Computed values

formula & symmetry & method & remark & result \\
\hline
Li2MgZnAs2 & P-4m2 & BLYP & - & hole effective mass (harmonic mean over directions) 0.174 m0; modulus of rigidity (Hill average) 39.01 GPa; E$_{VRH}$ 92.98 GPa; elastic stiffness constant C$_{11}$ 100.9 GPa; elastic stiffness constant C$_{12}$ 24.28 GPa \\
Cd4SnSiO8 & F-43m & rMS-RPBEl & doubtful & hole effective mass (harmonic mean over directions) 1.396 m0 \\
CdHg$_{2}$Te$_{3}$ & Cmc2$_{1}$ & HSE06 & - & hole effective mass (harmonic mean over directions) 0.114 m0 \\
Zr$_{2}$N$_{2}$O & I4/mmm & v2-sregTM & doubtful & hole effective mass (harmonic mean over directions) 0.761 m0 \\
MgCd2HgSe4 & Pmm2 & GLLB-SC & doubtful & hole effective mass (harmonic mean over directions) 0.291 m0 \\
LuAlBr$_{5}$Cl & P1 & LDA & doubtful & hole effective mass (harmonic mean over directions) 1.721 m0 \\
CsRbK2BeAs2 & R3m & TM & - & hole effective mass (harmonic mean over directions) 1.567 m0 \\
Fr$_{2}$KYI$_{6}$ & Fm$\bar{3}$m & HSE06 & doubtful & hole effective mass (harmonic mean over directions) 1.260 m0 \\